{"compound": "self-trapped holes (a peroxide at charge +2) in amorphous InGaZnO4 (cooled at 270 K/ps)", "system": "on atoms within a few Å of an O site at the top of the valence band, originally bonded to Zn at 1.95 Å, In at 2.10 Å, Ga at 2.12 Å, Ga at 2.13 Å, Fermi level at the conduction band minimum, against the perfect film", "method": "r2SCAN", "remark": "a learned potential made the glass; not checked against measurements, and a related check on crystals missed; one site in one model; includes a lasting rearrangement of the glass; the holes would rather be in the valence band", "E_form, charge state +2 [eV]": 2.88}